DFT results

At the r2SCAN+rVV10//rev-vdW-DF2 level, the loss of one H atom from adsorbed CHCF₂ to the Rh(100) surface, leaving CCF₂* and H* (remark: the same calculation in rev-vdW-DF2 missed its lab check) shows an E_a from the adsorbed reactant of 0.34 eV.
At the rev-vdW-DF2 level, the elementary step Ir(1,5-cyclooctadiene)(cyclopentadienyl)* → Ir(cyclo[CCHCHCHCH])(1,5-cyclooctadiene)* + H* over Ir(211) (cod: 1,5-cyclooctadiene) (remark: this method missed its lab check; an adsorbate's ring lies on the surface, and has nearly left its metal; the barrier may be far too high, as the path may not begin at the reactant's lowest pose; DFT didn't follow the whole path) shows an E_a from the adsorbed reactant of 1.17 eV.
At the r2SCAN+rVV10//rev-vdW-DF2 level, the elementary step RuO₄* → RuO₃* + O* on H-covered Ru(101̄5) with 14.8 preadsorbed H atoms per nm² (periodic surface cell of 1.35 square nanometres) (remark: the same calculation in rev-vdW-DF2 missed its lab check on clean surfaces' barriers; the layer rearranges into a higher form than its reference, and a lower one may exist; the layer has a lower arrangement that the search missed; further bonds break past the saddle) shows an E_a from the adsorbed reactant of 0.42 eV.
According to rev-vdW-DF2, the elementary step HCOOH* → HCOO* + H* on O-covered Mo(110) with 6.2 preadsorbed O atoms per nm² (periodic surface cell of 1.12 square nanometres) (remark: this method missed its lab check on clean surfaces' barriers; the barrier may be too high, as the path starts above the reactants' lowest state) has an E_a from the adsorbed reactant of 0.63 eV.